Computed values

Task: estimate the SevenNet-0 (machine-learned potential) result for Sc6TeS12 (R-3).
Answer: K0 71 GPa

Q: What does DFT (PBEsol) give for Zn2Zr3La2 (R3m)?
A: The stiffness matrix element C33 is 102.7 GPa, the stiffness matrix element C44 is 24.80 GPa, the polycrystalline Poisson's ratio ν (Hill average) is 0.303, the polycrystalline longitudinal elastic wave velocity vl is 3.946 km/s, the polycrystalline shear wave velocity is 2.099 km/s and the Debye characteristic temperature from elastic data is 243.3 K.

Q: What does SevenNet-0 (machine-learned potential) give for AlAuTa (P-62m)?
A: The heat of formation is -0.24 eV per atom.

Q: What does hybrid DFT (HSE06) give for ordered Mg0.6Hg0.4Te (R3m) (at 4 GPa) (remark: without LO-TO splitting)?
A: The highest Γ-point phonon frequency is 300 cm^-1.

Task: estimate the DFT (PBEsol) result for Sn3NiBa (I4mm) (-2% biaxial strain in the (001) plane).
Answer: softest optical mode frequency at q = 0 (negative if unstable) 77.54 cm^-1

Task: estimate the DFT (r2SCAN) result for Ag3Sc2Mg2 (R-3m) (on the lattice of Mg2Sc2Pt3).
Answer: resistivity ρ at 300 K 26.9 μΩ-cm

Q: What does hybrid DFT (HSE06) give for Cd2Pd2MgBa (P-3m1) (on the lattice of BaMgPd2Zn2)?
A: The electronic density of states near the Fermi level (within about 0.2 eV) is 0.335 states/eV per atom.

Task: estimate the DFT (r2SCAN) result for Pb4Cd2Se5Te (P-3m1).
Answer: computed energy gap 0.57 eV

Q: What does r2SCAN+D3(BJ) give for COS (R3m) (at 1.5 GPa)?
A: The volume is 18.1 Å^3/atom.

Q: What does HISS give for V2Fe (P-3m1) (at 5 GPa)?
A: The computed energy gap is 0.00 eV.

Q: What does PBEsol+DMFT give for NbCsI6 (R-3m)?
A: The computed energy gap is 0.69 eV.

Q: What does MACE-MPA-0 (machine-learned potential) give for InIrS (Pmn2_1) (remark: doubtful: it relaxed to a cell whose proportions differ from the given one's by over 8%; without LO-TO splitting)?
A: The highest Γ-point phonon frequency is 316 cm^-1.

Task: estimate the DFT (PBEsol) result for RuLaGeN (P4/nmm).
Answer: resistivity ρ at 300 K 45.9 μΩ-cm

Task: estimate the HISS result for TaCoGe (P4/nmm) (+1.5% uniaxial strain along [001], other dimensions held).
Answer: computed energy gap 0.00 eV

Task: estimate the DFT (PBEsol) result for NiPtRuSi3 (R3m) (remark: without LO-TO splitting).
Answer: highest Γ-point phonon frequency 397 cm^-1

Task: estimate the DFT (r2SCAN) result for InScSSe (R3m).
Answer: computed energy gap 0.15 eV

Task: estimate the hybrid DFT (HSE06) result for Ga3AlP3As (R3m).
Answer: computed energy gap 2.17 eV

Q: What does DFT (r2SCAN) give for AgCu2W (P4/mmm) (on the lattice of WPd2Ag)?
A: The electronic density of states near the Fermi level (within about 0.2 eV) is 0.523 states/eV per atom, the ⟨vF⟩ is 4.736 10⁵ m/s, the ħω_p (directional average) is 5.431 eV, the unscreened plasma energy in the basal plane is 6.024 eV, the intraband plasma energy for polarisation parallel to the c axis is 3.989 eV and the directionally averaged resistivity–mean free path product is 11.21 10⁻¹⁶ Ω m².

Task: estimate the hybrid DFT (HSE06) result for Cu2Ga2Ge (P-3m1).
Answer: volume 16.0 Å^3/atom

Task: estimate the rVV10 result for InSiTe3 (P-31m).
Answer: heat of formation -0.18 eV per atom

Task: estimate the DFT (PBEsol) result for TlNiCoMn (F-43m) (remark: without LO-TO splitting).
Answer: highest Γ-point phonon frequency 226 cm^-1

Q: What does hybrid DFT (HSE06) give for Pt2ScSi2 (C2/m)?
A: The computed energy gap is 0.00 eV.

Task: estimate the DFT (PBEsol) result for ordered Mo0.75W0.25O3 (Cm) (+2.4% biaxial strain in the (001) plane).
Answer: static dielectric constant κ 21.7

Task: estimate the mBEEF result for AcK2SbS4 (P2/m) (remark: doubtful).
Answer: average electron effective mass 0.42 mₑ